Crystal, System, Functional, Remark, Result
"Ru(EtCp)2 adsorbed on Si0.5Ge0.5(100)-(2×1), with one Cl on each dimer atom", "coverage 0.82 per nm², intact", RPBE-D3//r2SCAN+rVV10, "not checked against measurements; the gap nearly closes, so it's sensitive to the cell and method; one random arrangement of the alloy", adsorbate binding energy Eb (more negative = stronger binding) -0.64 eV
otherwise bare AlN(10-10) slab with adsorbed methanol, "coverage 1.08 per nm², intact", r2SCAN+rVV10, "not checked against measurements; at best metastable, as a reacted form is lower in r2SCAN+rVV10", adsorbate binding energy Eb (more negative = stronger binding) -1.63 eV
"CH3 on mono-H-terminated Si(100)-(2×1), both dimer atoms carrying one H each", "coverage 0.85 per nm², intact", RPBE-D3//r2SCAN+rVV10, "not checked against measurements; at best metastable, as a reacted form is lower in r2SCAN+rVV10; a bond of the surface opens", adsorbate binding energy Eb (more negative = stronger binding) -1.07 eV
PhNH2 on bare Cu(100), "coverage 0.99 per nm², intact", rev-vdW-DF2, the same calculation in r2SCAN+rVV10 missed its lab check, adsorbate binding energy Eb (more negative = stronger binding) -1.03 eV
"O2 adsorbed on hydroxylated anatase TiO2(001), with 4.7 terminal OH per nm²", "coverage 0.78 per nm², intact", r2SCAN+rVV10, not checked against measurements; the real surface's reconstruction is left out, adsorbate binding energy Eb (more negative = stronger binding) -0.17 eV
Al(acac)3 adsorbed on α-cristobalite SiO2(101) with 4.9 single silanols per nm², "coverage 0.61 per nm², intact", HSE06-D3//r2SCAN+rVV10, the same calculation in r2SCAN+rVV10 missed its lab check, adsorbate binding energy Eb (more negative = stronger binding) -1.50 eV
otherwise bare In0.5Ga0.5As(110) slab with adsorbed ethanethiol, "coverage 0.69 per nm², intact", rev-vdW-DF2//r2SCAN+rVV10, the same calculation in r2SCAN+rVV10 missed its lab check; the alloy is an ordered stand-in, adsorbate binding energy Eb (more negative = stronger binding) -0.87 eV
BHBr2 on W(110), -, RPBE//rev-vdW-DF2, "the same calculation in rev-vdW-DF2 missed its lab check; some starts fell apart, so it may be short-lived", "adsorption energy ΔE_ads (exothermic negative) -1.79 eV; formation energy referenced to gas-phase HBr, BH3 and H2 -3.22 eV"
"SiH3Cl bound to hydroxylated monoclinic HfO2(-111), areal OH densities: terminal 2.3/nm², bridging 2.3/nm²", "coverage 0.76 per nm², intact", ωB97M-V//r2SCAN+rVV10, "not checked against measurements; partly dissociated, with a bond stretched by over 18%; at best metastable, as a reacted form is lower in r2SCAN+rVV10", adsorbate binding energy Eb (more negative = stronger binding) -1.47 eV
adsorbed Al(C2H5)3 on the aluminum-terminated (001) surface of θ-phase CuAl2 already carrying 4.1 C2H5 per square nanometer, 1.46 nm² cell, r2SCAN+rVV10//rev-vdW-DF2, the same calculation in rev-vdW-DF2 missed its lab check on clean surfaces; the surface itself rearranges, adsorption energy ΔE_ads (exothermic negative) -0.69 eV
"SiH3Cl adsorbed at the Ni-terminated (100) face of δ-Ni2Si, with axes b < a < c", -, optB88-vdW//rev-vdW-DF2, the same calculation in rev-vdW-DF2 missed its lab check, "adsorption energy ΔE_ads (exothermic negative) -1.70 eV; formation energy referenced to gas-phase SiH4, HCl and H2 -2.49 eV"
Al(acac)3 on hydroxyl-terminated α-Al2O3(0001) with 15.3 nm⁻² bridging OH, "coverage 0.73 per nm², intact", r2SCAN+rVV10, not checked against measurements, adsorbate binding energy Eb (more negative = stronger binding) -1.01 eV
Al(CH3)3 adsorbed on Mo(110), -, RPBE//rev-vdW-DF2, "the same calculation in rev-vdW-DF2 missed its lab check; some starts fell apart, so it may be short-lived", adsorption energy ΔE_ads (exothermic negative) -0.57 eV; formation energy w.r.t. Al(s) + CH4(g) + H2(g) 1.54 eV
"SiHF3 on Si-terminated MnP-type RhSi(011), axes b < a < c", -, rev-vdW-DF2, this method missed its lab check, "adsorption energy ΔE_ads (exothermic negative) -0.24 eV; formation energy referenced to gas-phase HF, SiH4 and H2 -4.15 eV"
Ti(NMe2)4 adsorbed on bare β-Ga2O3(010), "coverage 0.73 per nm², intact", r2SCAN+rVV10, "not checked against measurements; partly dissociated, with a bond stretched by over 18%; the surface is metastable, as it has a lower form; a bond of the surface opens", adsorbate binding energy Eb (more negative = stronger binding) -4.92 eV
CH3Cl on Al/Rh-terminated RhAl(110), -, rev-vdW-DF2, this method missed its lab check, "adsorption energy ΔE_ads (exothermic negative) -0.48 eV; formation energy referenced to gas-phase CH4, HCl and H2 0.37 eV"